{"formula": "PdPb2", "sg": "I4/mcm", "case": "(101) surface, 6.8 Å film", "xc": "r2SCAN", "average DOS within approximately ±0.2 eV of the Fermi level [states/eV per atom]": 0.748}
{"formula": "ZrSrTe6", "sg": "Amm2", "case": "isolated sheet, 1 monolayer", "xc": "LDA", "average DOS within approximately ±0.2 eV of the Fermi level [states/eV per atom]": 0.361}
{"formula": "NiTiSi4", "sg": "R-3m", "xc": "PBE", "average DOS within approximately ±0.2 eV of the Fermi level [states/eV per atom]": 0.363}
{"formula": "(110)-oriented Cu2AgPt surface", "sg": "Pmm2", "case": "4.4 Å slab", "xc": "r2SCAN", "remark": "doubtful", "average DOS within approximately ±0.2 eV of the Fermi level [states/eV per atom]": 0.464}
{"formula": "IrSi2", "case": "(111) film, about 10 Å thick", "xc": "WC+SOC", "average DOS within approximately ±0.2 eV of the Fermi level [states/eV per atom]": 0.601}
{"formula": "VSnSe4", "sg": "P2/m", "xc": "r2SCAN+rVV10", "average DOS within approximately ±0.2 eV of the Fermi level [states/eV per atom]": 0.534, "spin polarisation of the electronic states near the Fermi level [%]": 61.79, "max. atomic spin moment m_s [Bohr magnetons]": 1.464}
{"formula": "(010)-oriented NiPdSi2 surface", "sg": "Pmn21", "case": "21.5 Å slab", "xc": "PBEsol", "average DOS within approximately ±0.2 eV of the Fermi level [states/eV per atom]": 0.347}
{"formula": "(110)-oriented AuCoMn2 surface", "sg": "P4/mmm", "case": "8.4 Å slab", "xc": "PBEsol", "remark": "not the ground state", "average DOS within approximately ±0.2 eV of the Fermi level [states/eV per atom]": 0.612, "spin polarisation of the electronic states near the Fermi level [%]": -31.50}
{"formula": "HfSTe", "sg": "P3m1", "case": "sheet, 3 layers", "xc": "LDA", "average DOS within approximately ±0.2 eV of the Fermi level [states/eV per atom]": 0.230}
{"formula": "ReMoS3Se", "sg": "Pm", "case": "isolated sheet, 3-layer", "xc": "LDA", "average DOS within approximately ±0.2 eV of the Fermi level [states/eV per atom]": 0.533}
{"formula": "MoW2", "sg": "Fmmm", "xc": "PBE", "average DOS within approximately ±0.2 eV of the Fermi level [states/eV per atom]": 0.520}
{"formula": "(11-20)-oriented SnHf surface", "sg": "R-3m", "case": "6.4 Å slab", "xc": "PBE", "average DOS within approximately ±0.2 eV of the Fermi level [states/eV per atom]": 1.202}
{"formula": "TiO2", "case": "slab model of the (100) surface, roughly 9 Å in thickness, outermost O sites occupied by Se", "xc": "PBE", "remark": "doubtful", "average DOS within approximately ±0.2 eV of the Fermi level [states/eV per atom]": 0.340}
{"formula": "Co2Fe3", "case": "slab model of the (0001) surface, t_film ≈ 8 Å, surface ∥ parent {111}_cubic, outermost Co → Mn", "xc": "r2SCAN", "average DOS within approximately ±0.2 eV of the Fermi level [states/eV per atom]": 0.591, "spin polarisation of the electronic states near the Fermi level [%]": -57.85, "max. atomic spin moment m_s [Bohr magnetons]": 4.036}
{"formula": "(010)-oriented WTa2CN2 surface", "sg": "Amm2", "case": "18.4 Å slab", "xc": "PBEsol", "average DOS within approximately ±0.2 eV of the Fermi level [states/eV per atom]": 0.345}
{"formula": "TaNbO2S2", "sg": "Cm", "xc": "PBE", "average DOS within approximately ±0.2 eV of the Fermi level [states/eV per atom]": 0.431}
{"formula": "RuIr6", "sg": "C2/m", "xc": "PBEsol", "average DOS within approximately ±0.2 eV of the Fermi level [states/eV per atom]": 0.893}
{"formula": "VHfSe4", "sg": "P2/m", "case": "isolated sheet, 1 monolayer", "xc": "PBE+D3(BJ)", "average DOS within approximately ±0.2 eV of the Fermi level [states/eV per atom]": 0.427, "spin polarisation of the electronic states near the Fermi level [%]": 76.65, "max. atomic spin moment m_s [Bohr magnetons]": 1.240}
{"formula": "(111)-oriented L12 Al3Sc surface", "case": "7.1 Å slab", "xc": "PBE", "average DOS within approximately ±0.2 eV of the Fermi level [states/eV per atom]": 0.563}
{"formula": "(100)-oriented WTaN2 surface", "sg": "Imm2", "case": "8.8 Å slab", "xc": "PBE", "average DOS within approximately ±0.2 eV of the Fermi level [states/eV per atom]": 0.363}
{"formula": "(110)-oriented bcc Mo surface", "case": "4.5 Å slab", "xc": "r2SCAN", "average DOS within approximately ±0.2 eV of the Fermi level [states/eV per atom]": 0.977}
{"formula": "Sc2Al", "case": "(10-10) film, about 13 Å thick, with Zr for the outermost Sc", "xc": "PBE", "average DOS within approximately ±0.2 eV of the Fermi level [states/eV per atom]": 1.275}
{"formula": "(001)-oriented NbPS surface", "sg": "Immm", "case": "11.9 Å slab", "xc": "LDA", "average DOS within approximately ±0.2 eV of the Fermi level [states/eV per atom]": 0.325}
{"formula": "1T-TiSe2", "xc": "LDA", "average DOS within approximately ±0.2 eV of the Fermi level [states/eV per atom]": 0.333, "⟨v_F⟩ [10⁵ m/s]": 4.281}